Calculated properties

- reaction AlH(acac)* → Al(acac)* + H* on Al/Cu-terminated θ-CuAl2(101), acac: acetylacetonate: rev-vdW-DF2 length of the breaking Al-H bond in the transition state 2.58 Å, abs(ν_imag) at the TS, rigid slab 121 cm^-1, q_ads(TS), net Bader charge 0.22 e, ZPE(TS) − ZPE(reactant state) -0.02 eV
- the reaction AlH3(N(CH3)3)* → AlH2(N(CH3)3)* + H* on Al-terminated Al3Ta(110) precovered with 7.2 Cl per nm², 1.4 nm² cell: rev-vdW-DF2 (remark: the layer has a lower arrangement that the search missed; the surface itself rearranges; may include a further rebuilding of the surface) length of the breaking Al-H bond in the transition state 2.29 Å, abs(ν_imag) at the TS, rigid slab 373 cm^-1, q_ads(TS), net Bader charge -0.48 e, ZPE(TS) − ZPE(reactant state) -0.04 eV
- splitting of chemisorbed AlH(CH3)Cl into adsorbed Al(CH3)Cl and a hydrogen adatom on Al-terminated NiAl(100): rev-vdW-DF2 length of the breaking Al-H bond in the transition state 2.99 Å, abs(ν_imag) at the TS, rigid slab 65 cm^-1, q_ads(TS), net Bader charge -1.39 e, ZPE(TS) − ZPE(reactant state) -0.05 eV
- AlI–H bond-breaking step AlHI* → AlI* + H* on Al-terminated D023-ZrAl3(110): rev-vdW-DF2 length of the breaking Al-H bond in the transition state 3.25 Å, abs(ν_imag) at the TS, rigid slab 265 cm^-1, q_ads(TS), net Bader charge -0.95 e, ZPE(TS) − ZPE(reactant state) -0.05 eV
- reaction AlH3(N(CH3)3)* → AlH2(N(CH3)3)* + H* on Al/Sc-terminated Al3Sc(111) precovered with 3.4 N(CH3)2 per nm², 1.16 nm² of surface per periodic cell: rev-vdW-DF2 (remark: the layer rearranges into a higher form than its reference, and a lower one may exist) length of the breaking Al-H bond in the transition state 2.22 Å, abs(ν_imag) at the TS, rigid slab 449 cm^-1, q_ads(TS), net Bader charge -0.72 e, ZPE(TS) − ZPE(reactant state) -0.05 eV